At the HSE06 level, a F atom occupying an O lattice site next to a H interstitial defect in B1 MgO (charge +1, spin 1/2, about C3v symmetry, nucleus: Mg with 6 O at 2.08 to 2.12 Å, 3.59 Å from the atom with the most spin, mean of 6 alike) (remark: this charge is never the stable one; the isotropic part lacks core polarization) shows a ²⁵Mg A-tensor eigenvalue closest to zero of -0.49 MHz, a principal value of A(²⁵Mg) with the second-largest magnitude of -0.56 MHz and a ²⁵Mg HFC principal component A_ii (largest in magnitude) of -1.08 MHz. According to HSE06, a Mg atom occupying an Al lattice site next to a H interstitial defect in 2H-AlN (charge -1, spin 1/2, about Cs symmetry, nucleus: Mg with 4 N at 2.02 to 2.05 Å, part of the defect, 2.32 Å from the atom with the most spin) (remark: this charge is never the stable one; the isotropic part lacks core polarization) has a ²⁵Mg A-tensor eigenvalue closest to zero of 0.01 MHz, a principal value of A(²⁵Mg) with the second-largest magnitude of -0.04 MHz and a ²⁵Mg HFC principal component A_ii (largest in magnitude) of -0.55 MHz. According to HSE06, a Mg atom occupying a Ge lattice site in α-quartz GeO2 [No. 152] (charge +1, spin 3/2, about C2 symmetry, nucleus: Mg with 4 O at 1.90 to 1.97 Å, part of the defect, 1.97 Å from the atom with the most spin) (remark: a lower, rearranged state exists; the ground state is unsure; the isotropic part lacks core polarization) has a ²⁵Mg A-tensor eigenvalue closest to zero of 4.42 MHz, a principal value of A(²⁵Mg) with the second-largest magnitude of 4.57 MHz and a ²⁵Mg HFC principal component A_ii (largest in magnitude) of 4.63 MHz. According to HSE06, a Mg atom occupying a Si lattice site next to a vanadium atom occupying a Si lattice site in 4H-SiC [No. 186] (4H polytype, charge -2, spin 1/2, on the quasi-cubic site of Si and the quasi-cubic site of Si, about C1 symmetry, nucleus: Mg with 4 C at 2.08 to 2.11 Å, part of the defect, 3.04 Å from the atom with the most spin) (remark: the isotropic part lacks core polarization) has a ²⁵Mg A-tensor eigenvalue closest to zero of 0.55 MHz, a principal value of A(²⁵Mg) with the second-largest magnitude of 0.90 MHz and a ²⁵Mg HFC principal component A_ii (largest in magnitude) of 1.51 MHz. At the HSE06 level, Ge on C's site next to Mg on C's site in C [Fd-3m] (charge +1, spin 1/2, about Cs symmetry, nucleus: Mg with 9 C at 1.83 to 2.12 Å and 1 Ge at 2.25 Å, part of the defect, 1.86 Å from the atom with the most spin) (remark: the isotropic part lacks core polarization) shows a ²⁵Mg A-tensor eigenvalue closest to zero of 3.25 MHz, a principal value of A(²⁵Mg) with the second-largest magnitude of 3.34 MHz and a ²⁵Mg HFC principal component A_ii (largest in magnitude) of -4.92 MHz.